First-principles data

Q: What does SevenNet-0 (machine-learned potential) give for HfWPd₂Si₂ (space group No. 31)?
A: The ΘD (elastic) is 271.6 K.

Task: estimate the MACE-MPA-0 (machine-learned potential) result for a neutral Si monovacancy (next to 2 C) in Si₃C (space group No. 63) (C-rich case, periodic cell with 32 atoms) (remark: doubtful: it relaxed to a cell whose proportions differ from the given one's by over 8%).
Answer: defect formation enthalpy ΔHf 2.9 eV

Task: estimate the MS0 result for a neutral In monovacancy (site 5 of 6) in In₆AlP₄As₃ (space group No. 8) (pure-element reservoirs, 42-atom supercell) (remark: doubtful: it includes the strain energy of another functional's geometry).
Answer: defect formation enthalpy ΔHf 3.5 eV

Task: estimate the r2SCAN+rVV10 result for Hf at the Bi position in pyroxene-type BiGaO₃ (1 out of 8).
Answer: substitution energy E_sub -4.6 eV

Q: What does HSEsol give for Y₂CrMnO₆ (010) (space group No. 14) (11.3 Å thick film) (remark: not the ground state)?
A: The calculated band gap is 2.4 eV.

Q: What does GGA-PBEsol give for Au₅Cu₃ (110) (space group No. 123) (10.0 Å thick film)?
A: The density of states within about 0.2 eV of the Fermi energy is 0.280 states/eV per atom.

Task: estimate the EAM (force field) result for WPd₄ (space group No. 87).
Answer: average volume per atom 16 Å3/atom

Task: estimate the r2SCAN+D3(BJ) result for Zr₃NbAl₂C₂ (112̄0) (space group No. 156) (4.8 Å thick film).
Answer: calculated band gap 0.0 eV

Task: estimate the GGA-PBEsol result for LuS₂ (space group No. 12).
Answer: ΘD (elastic) 285.6 K

Q: What does Stillinger-Weber (force field) give for ordered Zn₀.₅Cd₀.₂₅Hg₀.₂₅Te₀.₂₅Se₀.₇₅ (space group No. 8)?
A: The GH is 26.67 GPa, the Young's modulus (Voigt–Reuss–Hill average) is 69.64 GPa, the highest Γ-point phonon frequency of the simulation cell is 305.1 cm^-1, the Zn₂CdHgSe₄–Zn₂CdHgTe₄ mixing energy (I4̄2m endmembers as reference) is 9.656 meV atom⁻¹, the ν_VRH is 0.305 and the longitudinal wave velocity of the polycrystalline aggregate is 3.890 km/s.

Task: estimate the WC result for LaYRuCu (110) (space group No. 216) (4.9 Å thick film).
Answer: calculated band gap 0.0 eV

Task: estimate the GGA-PBEsol result for Hf at the Y position in YScSb₂ (space group No. 166) (1 out of 7).
Answer: density of states within about 0.4 eV of the Fermi energy 0.213 states/eV per atom

Q: What does HSEsol give for the (010) surface of Ca3Ni2Ga3 (space group C2/m) (4.1 Å film)?
A: The calculated band gap is 0.0 eV.

Q: What does GAM give for CaPo (space group Fm-3m)?
A: The GH is 17.07 GPa, the Young's modulus (Voigt–Reuss–Hill average) is 42.54 GPa, the elastic modulus C11 is 57.16 GPa, the elastic modulus C12 is 13.27 GPa, the elastic modulus C44 is 14.42 GPa and the ν_VRH is 0.246.

Task: estimate the SevenNet-l3i5 (machine-learned potential) result for Zn at the In position (site 3 of 3) in ordered In₀.₈₇₅Ga₀.₁₂₅As (space group No. 119) (1 out of 14).
Answer: substitution energy E_sub -0.2 eV

Q: What does GGA-PBEsol give for Nb₄AlC₂As (112̄0) (space group No. 187) (8.0 Å thick film)?
A: The WF is 3.8 eV.